[r2SCAN] Ca2HfTiN4 in P2/m: m_e* = 0.35 m_e
[r²SCAN+rVV10] Cd2GeBr6 in P-31m: m_e* = 0.42 m_e
[r2SCAN] K₂PbO₃ (potassium plumbate) in Cmc2₁, no. 36: m_e* = 0.53 m_e
[r2SCAN] RbInPO₅H in P4₃2₁2, no. 96: m_e* = 0.46 m_e
[r²SCAN+rVV10] BiSbSeBr in R3̄m, no. 166: m_e* = 0.26 m_e
[r2SCAN] Ac₆CmO₁₂ in R3̄, no. 148: m_e* = 3.90 m_e
[r2SCAN] Rb₂Mo₂O₇ (rubidium dimolybdate) in P1̄, no. 2: m_e* = 8.70 m_e
[r²SCAN+rVV10] AsP3 in Cm: m_e* = 0.18 m_e
[r²SCAN+rVV10] C9H8ClNO3 in P-1: m_e* = 5.70 m_e
[r²SCAN+rVV10] ThCaK₂Te₄ in P2/m, no. 10: m_e* = 0.75 m_e
[r2SCAN] PuBiRb₂O₆ in Fm3̄m, no. 225: m_e* = 10.00 m_e
[r2SCAN] ScBiO₄ in P2/c, no. 13: m_e* = 0.44 m_e